Simulation summary

We ran GGA-PBE on Ga2LaO6Y (space group R32) (at 10 GPa) and found that its ΔV/V_0 is -5.246 %. When ordered InP0.5Sb0.5 (space group P3m1) (at 4 GPa) is calculated with LDA, the ΔV/V_0 is -6.054 %. We ran GGA-PBE on Cu2MgSnS4 (copper magnesium tin sulfide) (space group P-3m1) (at 2 GPa) and found that its ΔV/V_0 is -4.902 %. We ran PBE+D3(BJ) on Al4SSeTe2 (space group P3m1) (at 1 GPa) and found that its ΔV/V_0 is -3.180 %. We ran r²SCAN on CaO6SrTi2 (space group P4/mmm) (at 6 GPa) and found that its ΔV/V_0 is -2.906 %. When GaInO3 (space group I4/mcm) (at 3 GPa) is calculated with GGA-PBE, the ΔV/V_0 is -2.086 %. When MgLaLuO4 (space group I4mm) (at 3 GPa) is calculated with GGA-PBEsol, the ΔV/V_0 is -1.883 %. When AuCu5Sn6 (space group P-3m1) (at 2 GPa) is calculated with r²SCAN, the ΔV/V_0 is -2.106 %. When CaCNSb (space group R3m) (at 1.5 GPa) is calculated with GGA-PBEsol, the ΔV/V_0 is -4.912 %. We ran GGA-PBEsol on Mg2PbPt (space group P6_3/mmc) (at 1 GPa) and found that its ΔV/V_0 is -1.211 %. We ran GGA-PBEsol on HLiNb2O6 (space group R3) (at 6 GPa) and found that its ΔV/V_0 is -3.474 %. When PbTe2Zn (space group R-3m) (at 3 GPa) is calculated with r²SCAN, the ΔV/V_0 is -5.192 %. We ran r²SCAN on tetragonal perovskite lead(II) titanate (at 8 GPa) and found that its ΔV/V_0 is -8.759 %. When AlGa5Sb6 (space group P3m1) (at 3 GPa) is calculated with r²SCAN, the ΔV/V_0 is -4.811 %. We ran r²SCAN on Ge2Se3Sn2Te (space group P4/mmm) (at 2 GPa) and found that its ΔV/V_0 is -3.410 %. We ran r²SCAN on Cd2SeTe4Zn3 (space group R3m) (at 0.5 GPa) and found that its ΔV/V_0 is -1.034 %.